Simulation summary

Formula, Symmetry, System, Functional, Remark, Highest Γ-point phonon frequency [1/cm]
Ta2HfGe3C6, No. 156, -, PBEsol, without LO-TO splitting, 691
FeCo2Pt, No. 123, -, MACE-MPA-0 (machine-learned potential), without LO-TO splitting, 201
BaMg2Si2O7, No. 15, "(001) biaxial strain, ε = +3%", r2SCAN, without LO-TO splitting, 1041
Cu2AuSn, No. 123, -, PBEsol, without LO-TO splitting, 193
YPd2In3, No. 191, -, PET-OMAD-S (machine-learned potential), without LO-TO splitting, 249
SrAl2O4, P21/m, -, SevenNet-l3i5+D3(BJ) (machine-learned potential), without LO-TO splitting, 690
Ca2CoNi3P4, P-4m2, -, PET-OMat-S (machine-learned potential), without LO-TO splitting, 347
CdPbSSe, No. 160, -, PET-OMAD-S (machine-learned potential), without LO-TO splitting, 207